DFT results

Ni₃CuAl₂ (P3m1, trigonal), under biaxial strain of +2.4% in the (112̄0) plane
functional: GGA-PBEsol
density of states within about 0.2 eV of the Fermi energy: 0.758 states/eV per atom
total energy per atom referenced to zero strain: 12.02 meV atom⁻¹
mean in-plane normal stress in the tension-positive convention: 6.664 GPa

TiSnSSe₃ (Cm, monoclinic), +2% biaxial strain parallel to (100), zero out-of-plane strain
functional: DFT-LDA
density of states within about 0.2 eV of the Fermi energy: 0.351 states/eV per atom

ordered InP₀.₆As₀.₄ (C2, monoclinic)
functional: PET-MAD-S 1.6 (machine-learned potential)
cell volume per atom: 26.8 Å³ per atom

Ba₂AgAl (R3m, rhombohedral)
functional: MACE-MPA-0 (machine-learned potential)
remark: without LO-TO splitting
highest phonon wavenumber at q = 0 (without LO–TO splitting): 198 cm-1

Ru₅Mo₃ (P4/mmm, tetragonal)
functional: AM05
cell volume per atom: 14.4 Å³ per atom

VGeO4 (Pmmn)
functional: GGA-PBEsol
cell volume per atom: 9.6 Å³ per atom

Sn₂FeTe₂F₂ (P4̄m2, tetragonal)
functional: GGA-PBEsol
magnetic moment per atom: 0.00 Bohr magnetons per atom

CaBi2O6 (P-31m)
functional: HSE
mh* (harmonic average over directions): 3.861 m0

Ca₂Cu₂CoO₂S₂ (I4/mmm, tetragonal), at the lattice parameters of Sr₂Cu₂CoO₂S₂
functional: GGA-PBEsol
average nearest-neighbor distance: 2.263 Å
⟨dNN⟩ (Ca site, 4-fold coordination): 2.506 Å

In₂AlN₂As (P3m1, trigonal), under biaxial strain of +1% in the (0001) plane
functional: GAM
remark: doubtful
total energy per atom referenced to zero strain: 1.538 meV atom⁻¹

InHf₃Bi₅ (P6/mmm, hexagonal)
functional: r²SCAN
theoretical density: 9.931 g/cm^3
average nearest-neighbor distance: 3.160 Å
a-axis lattice constant: 6.027 Å
c: 9.011 Å
⟨dNN⟩ (Hf site, 10-fold coordination): 3.048 Å

TlGaF₆ (R3̄, rhombohedral), under biaxial strain of +1.5% in the (0001) plane
functional: optB88-vdW
mh* (harmonic average over directions): 3.266 m0